First-principles data

## bare Ta(110), surface Ta atom (bonded to 10 Ta, and to Cl of the adsorbate; 0.1 Å above the adsorbate-free surface's top heavy atom; one of 8 alike) beside reacted WCl5 (split into ClW (on Ta) and 4 × Cl (on Ta)), coverage 0.81 per nm²
r2SCAN on r2SCAN+rVV10 geometries results
remark: other products may be lower
ground-state partial charge on Ta from Bader analysis: 0.06 e
q_Bader(Ta) with the core hole (hole charge included): -0.63 e
max–min spread in initial-state Ta 4f7/2 chemical shifts among like atoms: 0.18 eV

## bare, unpassivated (001) surface of the C54 polymorph of TiSi2, Ta atom (in F4Ta; bonded to 4 F, and to 2 Si of the surface) of reacted TaF5 (split into F4Ta (on Si and Ti) and F (on Ti)), coverage 0.64 per nm²
r2SCAN on r2SCAN+rVV10 geometries results
remark: the thin slab distorts; the surface is metastable, as it has a lower form; other products may be lower
ground-state partial charge on Ta from Bader analysis: 2.14 e
q_Bader(Ta) with the core hole (hole charge included): 1.65 e
gain in QTAIM electron population of the adsorbate due to the core hole (exaggerates the charge transfer): 1.32

## distorted cubic TaN(100) without adsorbates, surface Ta atom (bonded to 5 N, and to Sn of the adsorbate; 0.6 Å below the adsorbate-free surface's top heavy atom) beside reacted SnCl4 (split into Cl2Sn (on Ta) and 2 × Cl (on Ta)), coverage 0.65 per nm²
r2SCAN on r2SCAN+rVV10 geometries results
remark: the thin slab distorts; the surface is metastable, as it has a lower form; other products may be lower
ground-state partial charge on Ta from Bader analysis: 1.66 e
q_Bader(Ta) with the core hole (hole charge included): 1.12 e

## amorphous HfO2 surface at a coverage of 6.7 F atoms per nm², Ta atom (bonded to 5 Cl, and to F of the surface) of intact adsorbed TaCl5, coverage 0.84 per nm²
r2SCAN on r2SCAN+rVV10 geometries results
remark: one small patch, and a learned potential made the glass; the surface is metastable, as it has a lower form; less sure, as electrons probably drifted into a level that the hole pulls down
q_Bader(Ta) with the core hole (hole charge included): 2.29 e
gain in QTAIM electron population of the adsorbate due to the core hole (exaggerates the charge transfer): 0.35

## excess Ta atom in non-crystalline NbN, relaxed from the largest voids, mean over sites
r²SCAN results
remark: a learned potential made the glass
q_Bader(Ta) at the lowest-barrier saddle point: 1.51 e
V_B(Ta) at the TS of the lowest-E_a hop: 14.5 Å3
local magnetic moment of Ta at the transition state of the lowest-barrier jump: 0 μ_B
d_min(Ta–X), X = any atom, at the lowest-energy-barrier saddle point: 1.97 Å

## tungsten [Im-3m], Ta solute atom at an W lattice site, coherent TB on (112),
r²SCAN results
net atomic charge of Ta from Bader analysis, site nearest the fault plane: 0.83 e
nearest-neighbour distance of Ta at the site closest to the fault plane: 2.767 Å
Bader charge of Ta far from the fault: 0.82 e
distance between Ta and its closest neighboring atom, far from the fault: 2.762 Å
defect relaxation volume away from the fault, in the bulk-like region: 1.7 Å3

## Ti2CN [I4_1/amd], Ta replacing Ti, an ordered alloy
r²SCAN results
partial charge on tantalum from Bader analysis: 2.15 e
atomic magnetic moment of tantalum: 0 μ_B
relaxation volume: 2.7 Å3
minimum Ta-C distance: 2.13 Å
minimum Ta-N distance: 2.14 Å

## amorphous SiO2 surface at a coverage of 4.1 OH per nm², Ta atom (in C6H18N3Ta; bonded to 3 N, and to 2 O of the surface) of the adsorbed product of the step O-H* + O-Ta(NMe2)4* → (O)2Ta(NMe2)3* + HNMe2 (earlier: Ta(NMe2)5 binds at O-H and loses NMe2 as HNMe2), coverage 0.69 per nm²
r2SCAN on r2SCAN+rVV10 geometries results
remark: one small patch, and a learned potential made the glass; the surface is metastable, as it has a lower form; the product may have lower forms
ground-state partial charge on Ta from Bader analysis: 2.64 e
q_Bader(Ta) with the core hole (hole charge included): 2.40 e
gain in QTAIM electron population of the adsorbate due to the core hole (exaggerates the charge transfer): 0.27

## NbSi2 [P6222], Ta on Nb's site
r²SCAN results
partial charge on tantalum from Bader analysis: 0.94 e
atomic magnetic moment of tantalum: 0 μ_B
relaxation volume: -0.5 Å3
minimum Ta-Si distance: 2.61 Å
minimum Ta-Nb distance: 3.24 Å